Within the RPA on the rivals' mixture (on r²SCAN's orbitals), PbTi2O6 (C2/m) is found to have an energy above the rivals' mixture by the RPA of 24 meV per atom.